Calculated properties

1. tetragonal ZnSnSb2 (110) on cubic GaSb (110): r2SCAN+rVV10 with HSE06 band edges (remark: not checked against measurements) valence band offset of the film with respect to the substrate 0.05 eV, conduction band offset of the film with respect to the substrate -0.20 eV
2. rhombohedral TeO3 (01-12) on trigonal SiO2 (10-10): r2SCAN+rVV10 with HSE06 band edges valence band offset of the film with respect to the substrate 0.12 eV, conduction band offset of the film with respect to the substrate -4.60 eV
3. tetragonal Ba2CaWO6 (112) on monoclinic TiS3 (001): r2SCAN+rVV10 with HSE06 band edges valence band offset of the film with respect to the substrate -2.86 eV, conduction band offset of the film with respect to the substrate 0.30 eV
4. triclinic HfZrO4 (001) [baddeleyite (001)] on tetragonal Ca2ZnN2 (001): r2SCAN+rVV10 with HSE06 band edges valence band offset of the film with respect to the substrate -2.76 eV, conduction band offset of the film with respect to the substrate 1.01 eV
5. monoclinic As2Te3 (100) on orthorhombic Sr2Si (001): r2SCAN+rVV10 with HSE06 band edges valence band offset of the film with respect to the substrate -0.33 eV, conduction band offset of the film with respect to the substrate -0.46 eV
6. SiO2 (001) (P41212) on rhombohedral Bi2Se3 (0001): r2SCAN+rVV10 with HSE06 band edges valence band offset of the film with respect to the substrate -3.18 eV
7. tetragonal YPO4 (100) on cubic HfO2 (111): r2SCAN+rVV10 with HSE06 band edges valence band offset of the film with respect to the substrate -0.55 eV, conduction band offset of the film with respect to the substrate 1.89 eV
8. P-4m2 Ga2AsP(100) [zincblende (110)] on I-42d CuInS2(110): r2SCAN+rVV10 (remark: not checked against measurements) valence band offset of the film with respect to the substrate -0.04 eV, conduction band offset of the film with respect to the substrate 1.00 eV
9. orthorhombic Sb2Se3 (100) on orthorhombic YScO3 (001): r2SCAN+rVV10 with HSE06 band edges valence band offset of the film with respect to the substrate 1.63 eV, conduction band offset of the film with respect to the substrate -3.33 eV
10. tetragonal Bi2O2Se (103) on tetragonal AgLaOS (001): r2SCAN+rVV10 with HSE06 band edges valence band offset of the film with respect to the substrate -0.83 eV
11. hexagonal WSe2 (0001) on hexagonal CdSe (0001)A: r2SCAN+rVV10 with HSE06 band edges valence band offset of the film with respect to the substrate 0.35 eV, conduction band offset of the film with respect to the substrate 0.31 eV
12. hexagonal GaN (11-20) on trigonal BaSb2O6 (10-12): r2SCAN+rVV10 with HSE06 band edges valence band offset of the film with respect to the substrate 2.59 eV, conduction band offset of the film with respect to the substrate 0.93 eV